Relaxed structures from a DFT study of Cd on Zn's site at the Zn core of the 30° Shockley partial in ZnTe (F-43m)

They can include metastable forms and reference structures, such as a clean host or a free molecule. Learned potentials proposed many of the starting structures, and made any amorphous part.

The defect in the dipole's cell (CdTe288Zn287), relaxed in r2SCAN:
576
Lattice="23.1802 -21.2111 1.0321 21.8721 21.2111 -1.1864 0 0 17.2967" pbc="T T T"
Te 11.876 10.105 -0.561
Zn 14.383 10.98 -0.45
Zn 29.383 11.094 -0.539
Te 29.387 13.711 -0.498
Te 16.928 6.584 -0.386
Zn 26.926 7.532 -0.407
Te 19.409 10.125 -0.38
Te 26.907 10.165 -0.432
Zn 21.905 11.018 -0.376
Te 14.412 13.651 -0.444
Te 21.919 13.666 -0.354
Zn 16.925 14.527 -0.367
Zn 24.418 14.569 -0.386
Zn 24.5 3.982 -0.269
Te 24.452 6.622 -0.347
Zn 19.421 7.472 -0.348
Te 24.457 17.21 -0.314
Zn 19.502 18.089 -0.268
Zn 22.231 0.437 -0.065
Zn 29.672 0.509 -0.064
Te 19.77 -0.455 -0.045
Te 27.244 -0.453 -0.046
Zn 14.736 0.343 0.003
Te 24.943 -3.977 0.126
Zn 19.9 -3.096 0.111
Te 17.428 -3.982 0.171
Zn 27.434 -3.107 0.158
Te 30.058 -7.499 0.291
Te 32.584 -3.92 0.284
Te 15.009 -7.512 0.351
Zn 32.565 -6.617 0.379
Zn 12.474 -3.076 0.352
Zn 10.017 -6.62 0.585
Te 10.001 -4.018 0.639
Zn 35.13 -3.162 0.647
Te 40.163 -4.023 0.74
Zn 5.089 -3.085 0.807
Te 35.386 -0.478 0.937
Te 42.818 -0.463 0.898
Te 5.178 -0.439 0.928
Zn 2.733 0.459 1.027
Zn 40.361 0.451 0.952
Te 40.553 3.094 1.174
Zn 5.519 3.971 1.278
Zn 35.739 4.099 1.297
Te 35.681 6.709 1.398
Zn 33.18 0.685 1.496
Te 33.253 3.236 1.454
Zn 8.108 7.458 1.487
Te 10.689 2.972 1.568
Zn 30.643 7.625 1.592
Te 30.644 10.237 1.606
Zn 13.171 3.895 1.724
Te 13.152 6.569 1.678
Te 28.195 6.652 1.749
Te 15.648 10.115 1.724
Zn 25.653 11.046 1.739
Zn 28.152 14.592 1.684
Zn 28.194 4.021 1.814
Te 20.699 6.607 1.824
Zn 15.651 7.45 1.762
Zn 23.184 7.499 1.813
Te 23.164 10.143 1.784
Zn 18.15 10.997 1.778
Te 18.172 13.655 1.796
Te 25.659 13.683 1.765
Zn 20.677 14.546 1.813
Te 18.283 3.07 1.884
Te 25.756 3.084 1.901
Zn 20.761 3.959 1.908
Te 20.727 17.197 1.884
Zn 23.236 18.106 1.862
Zn 11.171 0.3 1.982
Te 23.502 -0.456 2.113
Te 30.971 -0.442 2.125
Zn 18.5 0.429 2.103
Zn 25.961 0.446 2.092
Te 16.053 -0.471 2.172
Te 26.155 -18.104 2.282
Zn 21.19 -17.211 2.307
Te 21.175 -3.98 2.281
Te 28.735 -3.976 2.346
Zn 16.169 -3.104 2.338
Zn 23.655 -3.102 2.27
Te 21.253 -14.566 2.387
Te 28.755 -14.579 2.406
Zn 23.762 -13.682 2.373
Te 23.777 -11.031 2.398
Zn 26.284 -10.161 2.42
Zn 18.788 -10.137 2.43
Te 18.754 -7.501 2.411
Te 26.272 -7.503 2.386
Zn 21.242 -6.623 2.365
Zn 28.777 -6.646 2.439
Zn 31.242 -3.123 2.394
Zn 16.312 -13.643 2.471
Te 31.301 -11.074 2.511
Te 16.294 -11.017 2.508
Zn 13.759 -6.639 2.527
Te 13.718 -4.025 2.482
Zn 33.808 -10.203 2.616
Te 33.822 -7.517 2.564
Zn 11.282 -10.131 2.674
Te 11.269 -7.516 2.719
Zn 36.343 -6.687 2.747
Te 36.397 -4.014 2.815
Zn 8.807 -3.096 2.845
Te 6.303 -3.992 2.944
Zn 38.931 -3.136 2.907
Te 8.86 -0.473 3.083
Te 39.096 -0.47 3.1
Zn 6.439 0.481 3.083
Zn 36.668 0.501 3.126
Zn 44.072 0.452 3.074
Te 1.476 -0.45 3.173
Te 6.777 3.108 3.444
Zn 39.355 4.014 3.351
Te 36.846 3.123 3.459
Zn 9.367 3.916 3.642
Zn 34.457 7.62 3.583
Te 9.353 6.586 3.674
Cd 31.894 4.123 3.751
Te 31.931 6.879 3.756
Zn 11.873 7.432 3.821
Te 11.881 10.116 3.767
Zn 29.388 11.086 3.794
Te 29.389 13.706 3.832
Te 14.508 3.048 3.941
Te 16.932 6.593 3.942
Zn 26.927 7.532 3.915
Te 19.411 10.128 3.945
Te 26.909 10.165 3.893
Zn 14.387 10.984 3.878
Zn 21.907 11.02 3.948
Te 14.415 13.654 3.884
Zn 24.419 14.57 3.937
Te 29.357 3.065 4.009
Zn 16.992 3.937 4.027
Te 24.453 6.621 3.978
Zn 19.425 7.476 3.979
Te 21.92 13.667 3.969
Zn 16.927 14.528 3.959
Te 24.457 17.211 4.007
Te 22.044 3.079 4.086
Zn 24.509 3.981 4.063
Zn 19.504 18.088 4.058
Te 12.355 -0.497 4.31
Te 19.779 -0.455 4.277
Te 27.218 -0.485 4.278
Zn 14.789 0.422 4.322
Zn 22.238 0.439 4.26
Zn 29.646 0.465 4.267
Zn 19.909 -3.096 4.437
Te 22.407 -18.111 4.459
Zn 24.929 -17.216 4.451
Te 24.999 -14.564 4.531
Te 22.499 -7.507 4.532
Zn 24.994 -6.641 4.537
Te 17.44 -3.985 4.5
Te 24.929 -3.99 4.45
Zn 27.419 -3.13 4.481
Te 17.521 -14.561 4.62
Zn 20.024 -13.674 4.558
Zn 27.521 -13.699 4.571
Te 20.026 -11.032 4.588
Te 27.54 -11.037 4.588
Zn 22.525 -10.154 4.559
Te 30.059 -7.508 4.618
Zn 17.501 -6.617 4.577
Te 32.582 -3.923 4.607
Zn 12.457 -3.104 4.635
Zn 30.058 -10.188 4.667
Zn 15.055 -10.126 4.685
Te 15.021 -7.508 4.68
Zn 32.564 -6.62 4.702
Te 12.556 -10.979 4.818
Zn 10.021 -6.638 4.905
Te 10.003 -4.028 4.978
Zn 35.125 -3.154 4.972
Te 40.164 -4.022 5.065
Zn 5.09 -3.087 5.125
Te 42.818 -0.464 5.225
Te 5.185 -0.441 5.235
Te 35.373 -0.466 5.264
Zn 2.739 0.46 5.343
Zn 40.362 0.45 5.28
Zn 10.044 0.301 5.406
Te 40.555 3.094 5.496
Zn 5.535 3.966 5.618
Zn 35.717 4.096 5.668
Te 35.677 6.706 5.724
Te 10.586 2.964 5.81
Zn 8.117 7.441 5.846
Zn 33.182 0.689 5.906
Te 33.241 3.233 6.044
Te 13.127 6.517 6.003
Zn 30.641 7.626 5.953
Te 15.64 10.097 6.049
Te 30.645 10.238 5.953
Zn 28.143 14.586 6.01
Zn 13.134 3.812 6.057
Te 20.702 6.606 6.149
Te 28.193 6.653 6.074
Zn 15.626 7.425 6.088
Zn 23.186 7.498 6.138
Te 23.163 10.141 6.108
Zn 18.142 10.988 6.103
Zn 25.651 11.041 6.063
Te 18.171 13.648 6.12
Te 25.653 13.677 6.089
Zn 20.676 14.544 6.137
Te 18.291 3.07 6.213
Te 25.754 3.083 6.247
Zn 20.766 3.959 6.235
Zn 28.19 4.023 6.177
Te 20.73 17.195 6.209
Zn 23.24 18.105 6.186
Te 23.501 -0.457 6.442
Zn 18.506 0.427 6.42
Zn 25.961 0.444 6.42
Te 16.058 -0.464 6.488
Te 30.961 -0.456 6.451
Te 26.164 -18.104 6.605
Zn 21.19 -17.211 6.63
Te 21.175 -3.98 6.61
Zn 16.157 -3.103 6.65
Zn 23.656 -3.102 6.598
Te 21.252 -14.566 6.711
Te 28.76 -14.583 6.738
Zn 23.761 -13.682 6.696
Te 23.776 -11.031 6.721
Zn 26.282 -10.161 6.743
Te 18.754 -7.503 6.739
Te 26.269 -7.504 6.709
Zn 21.241 -6.623 6.692
Te 28.73 -3.981 6.669
Zn 31.237 -3.133 6.717
Zn 16.31 -13.647 6.799
Te 31.304 -11.084 6.847
Te 16.294 -11.021 6.836
Zn 18.787 -10.139 6.758
Zn 13.756 -6.622 6.844
Zn 28.774 -6.648 6.761
Te 13.703 -4.008 6.799
Zn 33.806 -10.199 6.942
Te 33.821 -7.514 6.889
Zn 11.282 -10.126 7
Te 11.269 -7.511 7.049
Zn 36.341 -6.68 7.072
Te 36.394 -4.006 7.14
Zn 8.767 -3.06 7.149
Zn 38.93 -3.135 7.231
Te 6.285 -4.004 7.268
Te 39.095 -0.471 7.425
Zn 6.477 0.392 7.404
Zn 36.671 0.505 7.449
Zn 44.08 0.451 7.397
Te 1.486 -0.45 7.495
Te 8.871 -0.508 7.543
Zn 39.38 4.018 7.681
Te 6.763 3.055 7.781
Te 36.881 3.124 7.798
Zn 34.427 7.586 7.908
Zn 9.354 3.783 7.987
Te 9.362 6.505 8.016
Zn 31.875 4.14 8.14
Te 31.922 6.741 8.08
Zn 11.861 7.42 8.139
Te 11.876 10.106 8.087
Zn 29.383 11.094 8.128
Zn 26.925 7.533 8.239
Te 26.906 10.166 8.219
Zn 14.383 10.981 8.199
Te 14.412 13.652 8.206
Te 29.387 13.71 8.159
Te 14.492 3.009 8.269
Te 29.483 3.123 8.325
Zn 16.966 3.924 8.343
Te 16.928 6.584 8.263
Te 24.451 6.621 8.304
Zn 19.421 7.471 8.301
Te 19.41 10.125 8.268
Zn 21.905 11.018 8.272
Te 21.92 13.666 8.294
Zn 16.925 14.528 8.281
Zn 24.419 14.568 8.262
Te 24.458 17.21 8.334
Te 22.039 3.077 8.417
Zn 24.499 3.981 8.398
Zn 19.503 18.088 8.38
Te 12.339 -0.549 8.505
Te 19.77 -0.455 8.605
Te 27.241 -0.456 8.602
Zn 22.231 0.436 8.587
Zn 29.669 0.503 8.586
Zn 14.736 0.342 8.652
Te 22.408 -18.111 8.781
Zn 24.929 -17.216 8.77
Te 17.428 -3.983 8.821
Te 24.941 -3.978 8.775
Zn 19.9 -3.097 8.761
Zn 27.432 -3.11 8.806
Te 17.527 -14.558 8.946
Te 24.997 -14.564 8.854
Zn 20.029 -13.67 8.883
Zn 27.515 -13.694 8.892
Te 20.031 -11.029 8.913
Te 27.538 -11.032 8.911
Zn 22.529 -10.149 8.884
Te 22.506 -7.502 8.858
Te 30.057 -7.499 8.941
Zn 17.49 -6.618 8.902
Zn 25.001 -6.631 8.862
Te 32.58 -3.92 8.932
Zn 30.053 -10.174 8.987
Zn 15.039 -10.137 9.007
Te 15.009 -7.513 8.999
Zn 32.565 -6.617 9.028
Zn 12.474 -3.076 9.002
Te 12.539 -11.008 9.14
Zn 10.016 -6.62 9.236
Te 10.001 -4.018 9.289
Zn 35.119 -3.142 9.296
Te 40.163 -4.023 9.389
Zn 5.089 -3.086 9.456
Te 42.82 -0.464 9.547
Te 5.179 -0.439 9.576
Te 35.357 -0.449 9.585
Zn 40.364 0.451 9.602
Zn 2.734 0.459 9.675
Te 40.567 3.094 9.827
Zn 5.52 3.971 9.926
Zn 35.699 4.105 9.972
Te 35.678 6.713 10.048
Zn 8.109 7.459 10.136
Zn 33.169 0.739 10.193
Te 10.688 2.972 10.216
Te 33.188 3.296 10.263
Te 13.152 6.569 10.326
Zn 30.651 7.598 10.256
Te 30.648 10.214 10.266
Zn 28.15 14.594 10.336
Zn 13.17 3.895 10.372
Te 28.192 6.654 10.397
Zn 15.651 7.45 10.41
Te 15.649 10.115 10.371
Te 23.162 10.144 10.433
Zn 18.15 10.997 10.426
Zn 25.65 11.047 10.388
Te 18.173 13.654 10.443
Te 25.658 13.684 10.414
Te 18.281 3.069 10.534
Zn 28.22 4.024 10.479
Te 20.698 6.607 10.473
Zn 23.183 7.501 10.462
Zn 20.678 14.546 10.461
Te 20.728 17.196 10.532
Zn 23.237 18.106 10.509
Zn 11.17 0.3 10.63
Te 25.779 3.088 10.562
Zn 20.757 3.959 10.56
Zn 25.967 0.45 10.743
Te 16.053 -0.473 10.821
Te 23.508 -0.453 10.764
Te 30.973 -0.439 10.775
Zn 18.499 0.428 10.752
Te 26.157 -18.104 10.929
Te 21.177 -3.978 10.931
Zn 23.658 -3.098 10.92
Zn 21.2 -17.209 10.957
Te 21.256 -14.565 11.036
Zn 23.765 -13.68 11.021
Te 23.779 -11.029 11.046
Te 26.273 -7.5 11.035
Zn 21.242 -6.621 11.015
Te 28.736 -3.971 10.994
Zn 16.168 -3.107 10.988
Zn 31.242 -3.12 11.042
Te 28.756 -14.578 11.055
Zn 16.312 -13.643 11.121
Zn 26.285 -10.158 11.069
Zn 18.786 -10.137 11.08
Te 18.754 -7.501 11.06
Zn 28.777 -6.641 11.088
Te 13.717 -4.028 11.131
Te 31.302 -11.073 11.16
Te 16.291 -11.018 11.157
Te 33.823 -7.515 11.213
Zn 13.757 -6.643 11.177
Zn 33.809 -10.201 11.264
Zn 11.28 -10.137 11.323
Te 11.267 -7.522 11.368
Zn 36.342 -6.677 11.393
Te 36.392 -4.001 11.46
Zn 8.806 -3.097 11.494
Te 6.302 -3.991 11.594
Zn 38.93 -3.133 11.554
Te 8.859 -0.474 11.732
Te 39.091 -0.468 11.746
Zn 6.439 0.482 11.732
Zn 44.075 0.452 11.722
Te 1.478 -0.451 11.822
Zn 36.664 0.506 11.771
Zn 39.364 4.018 11.997
Te 6.777 3.109 12.093
Te 36.857 3.127 12.105
Zn 34.428 7.587 12.233
Zn 9.367 3.916 12.29
Te 9.354 6.587 12.322
Zn 31.879 4.145 12.422
Te 31.921 6.746 12.403
Te 11.881 10.117 12.415
Zn 29.388 11.082 12.442
Zn 11.873 7.432 12.469
Te 26.907 10.166 12.541
Zn 14.387 10.986 12.525
Te 14.415 13.656 12.528
Te 29.389 13.702 12.48
Te 14.505 3.047 12.59
Te 29.488 3.129 12.645
Te 16.931 6.593 12.59
Te 24.452 6.622 12.626
Zn 19.424 7.477 12.628
Zn 26.925 7.533 12.563
Te 19.41 10.129 12.593
Zn 21.905 11.021 12.597
Te 21.919 13.668 12.618
Zn 16.927 14.529 12.606
Zn 24.418 14.57 12.586
Te 22.047 3.08 12.735
Zn 16.989 3.937 12.675
Zn 24.512 3.982 12.712
Te 24.457 17.212 12.656
Zn 19.505 18.088 12.705
Te 19.78 -0.456 12.926
Te 27.244 -0.451 12.927
Zn 22.239 0.44 12.909
Zn 29.673 0.51 12.909
Te 12.355 -0.499 12.959
Zn 14.788 0.421 12.971
Te 22.415 -18.111 13.108
Zn 24.934 -17.214 13.099
Te 17.439 -3.99 13.149
Te 24.942 -3.975 13.099
Zn 19.908 -3.097 13.085
Zn 27.433 -3.104 13.13
Te 25.002 -14.562 13.18
Zn 20.027 -13.67 13.206
Zn 27.522 -13.697 13.219
Te 20.029 -11.028 13.236
Te 27.541 -11.034 13.237
Zn 22.528 -10.148 13.207
Te 22.505 -7.5 13.181
Zn 17.495 -6.623 13.226
Zn 25 -6.628 13.186
Te 17.525 -14.558 13.268
Zn 30.059 -10.186 13.316
Zn 15.04 -10.143 13.333
Te 15.015 -7.521 13.328
Te 30.059 -7.505 13.266
Te 32.582 -3.919 13.255
Zn 12.456 -3.106 13.283
Zn 32.565 -6.618 13.351
Te 12.539 -11.007 13.466
Zn 10.02 -6.64 13.554
Te 10.002 -4.03 13.626
Zn 35.121 -3.144 13.62
Te 40.165 -4.022 13.711
Zn 5.088 -3.084 13.774
Te 35.361 -0.452 13.909
Te 42.819 -0.464 13.871
Te 5.184 -0.439 13.884
Zn 40.363 0.45 13.923
Zn 2.739 0.461 13.991
Zn 10.044 0.301 14.055
Te 40.565 3.094 14.138
Zn 5.536 3.967 14.267
Zn 35.699 4.105 14.291
Te 35.679 6.713 14.372
Zn 33.171 0.737 14.505
Te 10.586 2.964 14.458
Te 33.188 3.295 14.541
Zn 8.118 7.441 14.494
Zn 30.651 7.601 14.581
Te 30.649 10.217 14.589
Zn 13.134 3.812 14.706
Te 13.127 6.517 14.651
Te 28.192 6.656 14.721
Zn 15.625 7.426 14.736
Te 15.64 10.098 14.696
Zn 25.649 11.042 14.711
Te 25.652 13.677 14.737
Zn 28.141 14.589 14.655
Zn 28.222 4.027 14.8
Te 20.701 6.607 14.796
Zn 23.185 7.5 14.786
Te 23.161 10.142 14.756
Zn 18.142 10.989 14.751
Te 18.17 13.649 14.768
Zn 20.675 14.544 14.786
Zn 23.239 18.106 14.834
Te 18.289 3.07 14.86
Te 25.78 3.089 14.883
Zn 20.763 3.96 14.879
Te 20.729 17.196 14.857
Te 16.058 -0.466 15.135
Te 23.508 -0.452 15.089
Te 30.975 -0.437 15.099
Zn 18.505 0.427 15.067
Zn 25.967 0.452 15.068
Zn 23.66 -3.097 15.245
Te 26.166 -18.103 15.255
Zn 21.198 -17.209 15.276
Zn 23.763 -13.679 15.343
Zn 21.243 -6.621 15.34
Te 21.179 -3.977 15.258
Te 28.737 -3.969 15.317
Zn 16.156 -3.104 15.297
Te 21.255 -14.564 15.358
Te 28.761 -14.582 15.386
Zn 16.313 -13.644 15.446
Te 23.778 -11.028 15.369
Zn 26.284 -10.157 15.39
Zn 18.787 -10.137 15.405
Te 18.755 -7.501 15.387
Te 26.273 -7.498 15.357
Zn 28.777 -6.639 15.409
Te 13.702 -4.011 15.447
Zn 31.245 -3.119 15.367
Te 31.304 -11.084 15.495
Te 16.293 -11.019 15.484
Te 33.822 -7.514 15.537
Zn 13.754 -6.625 15.491
Zn 33.806 -10.199 15.59
Zn 11.28 -10.132 15.648
Te 11.268 -7.516 15.696
Zn 36.342 -6.682 15.716
Te 36.396 -4.008 15.781
Zn 8.766 -3.06 15.797
Te 6.284 -4.002 15.916
Zn 38.932 -3.136 15.877
Zn 44.078 0.452 16.045
Te 39.097 -0.472 16.068
Te 1.485 -0.45 16.144
Zn 6.477 0.393 16.053
Zn 36.67 0.498 16.093
Te 8.87 -0.508 16.191
Zn 39.378 4.016 16.313
Te 6.763 3.056 16.43
Te 36.878 3.12 16.409
Zn 9.354 3.783 16.635
Zn 34.429 7.587 16.556
Zn 31.877 4.142 16.701
Te 9.362 6.505 16.664
Te 31.923 6.744 16.725
Zn 11.861 7.419 16.787
Te 14.492 3.009 16.917
Te 29.488 3.128 16.969
Zn 16.966 3.925 16.99
Te 22.039 3.078 17.057
Te 12.339 -0.548 17.152
Te 22.407 -18.111 17.431
Zn 24.928 -17.216 17.42
Te 24.997 -14.563 17.502
Zn 20.028 -13.671 17.53
Zn 27.515 -13.694 17.54
Zn 22.53 -10.149 17.532
Te 22.507 -7.501 17.505
Zn 17.491 -6.617 17.549
Zn 25.002 -6.63 17.51
Te 17.527 -14.56 17.592
Te 20.031 -11.029 17.56
Te 27.538 -11.032 17.559
Zn 30.053 -10.174 17.634
Zn 15.039 -10.136 17.656
Te 12.54 -11.007 17.79
